First-principles data

Crystal & Symmetry & Case & Functional & Remark & Result \\
\hline
trigonal ordered Mg₀.₅Cd₀.₅Be₂Te₃ & P3 & - & PET-OMat-S (machine-learned potential) & - & volume per atom 26.6 Å^3/atom \\
Ta2NbRh & P4/mmm & - & HSE06 & - & calculated E_gap 0.00 eV \\
orthorhombic SrSn₄Se₂S₃ & Imm2 & - & LDA & doubtful: it includes the strain energy of another functional's geometry & excess enthalpy over a mechanical mixture of Immm SrSn₄Se₅ and Immm SrSn₄S₅ 6.448 meV atom⁻¹ \\
trigonal HfSi₂S₆ & P3̄1m & - & r2SCAN+D3(BJ) & - & volume per atom 19.9 Å^3/atom \\
trigonal Hf₂WS₃Se₃ & P3m1 & - & optB88-vdW & doubtful: it includes the strain energy of another functional's geometry & formation energy from the elements -1.13 eV per atom \\
tetragonal MgSc₃Ru₂ & P4/mmm & - & r2SCAN & - & density of states N(E) averaged over approximately EF ± 0.2 eV 0.613 states/eV per atom; free-carrier plasma energy averaged over all directions 4.729 eV; basal-plane Drude plasma energy ħω_p 4.576 eV; intraband plasma energy for polarisation parallel to the c axis 5.023 eV; product of resistivity and electron mean free path, averaged over directions 12.34 10⁻¹⁶ Ω m²; ρλ perpendicular to the c-axis 12.83 10⁻¹⁶ Ω m² \\
trigonal K₂GaO₂F & P3̄m1 & - & PBEsol & - & electron effective mass m* 0.40 m_0 \\
cubic FeTe & Fm3̄m & - & PBEsol & not the ground state & net magnetic moment μ 1.27 μB/atom \\
hexagonal Ti₃Cu₄Ge₂ & P6̄2m & - & r2SCAN+SOC & - & density of states N(E) averaged over approximately EF ± 0.2 eV 0.450 states/eV per atom \\
GaSb3STe5 & R3m & at 2 GPa & HSE06 & - & density of states N(E) averaged over approximately EF ± 0.2 eV 0.069 states/eV per atom \\
In4AlAs3Sb2 & R3m & +0.75% biaxial strain in the (0001) plane & PBEsol & - & volume per atom 29.9 Å^3/atom \\
monoclinic B₅N₃P₂ & Cm & - & HSE06 & - & formation energy from the elements -0.52 eV per atom \\
LaCoP & I41md & +0.8% biaxial strain in the (001) plane & HSE06 & without LO-TO splitting & highest optical phonon frequency at Γ 306 cm^-1 \\
rhombohedral TiSn₂S₃Se₃ & R3 & - & HSE06+D3(BJ) & - & electron effective mass m* 0.49 m_0 \\
HgZn3Te4 & P3m1 & - & PET-OMAD-S (machine-learned potential) & - & formation energy from the elements -0.32 eV per atom \\
tetragonal Ru₂Ga₃ & I4/mmm & - & PBEsol & - & bulk resistivity at room temperature 22.7 μΩ cm \\
tetragonal ordered AuMg₀.₅Zn₀.₅As & P4̄m2 & - & HSE06 & - & calculated E_gap 0.00 eV \\
orthorhombic Ag₂B & Pnnm & - & r2SCAN & doubtful: it relaxed to a cell whose proportions differ from the given one's by over 8% & wavenumber of the lowest-lying optical phonon at the Brillouin zone centre (negative if imaginary) -72.53 cm^-1 \\
tetragonal YLu₃Zn₂In₂ & I4mm & - & PBEsol & - & K0 71 GPa \\
MnPd3 & Pm-3m & on the lattice of MnNi3 & r2SCAN+SOC & - & net magnetic moment μ 1.11 μB/atom \\
trigonal LaScCN₂O₂ & P3m1 & - & WC & doubtful & hole eff. mass (directional harmonic avg.) 1.366 m_0 \\
rhombohedral Zn₃Al₂Te₆ & R3 & - & MACE-MPA-0 (machine-learned potential) & - & C44 15.62 GPa; Poisson's ratio (Hill) 0.273; longitudinal acoustic velocity (polycrystalline average) 3.438 km s⁻¹; polycrystalline shear wave velocity 1.921 km s⁻¹; elastic-constant Debye temperature TD 201.5 K \\
SrCa2Sb2 & P-3m1 & - & AFQMC & - & cohesion energy 3.351 eV per atom \\
orthorhombic CaYC₄ & Cmmm & - & r2SCAN & - & wavenumber of the lowest-lying optical phonon at the Brillouin zone centre (negative if imaginary) 100.3 cm^-1 \\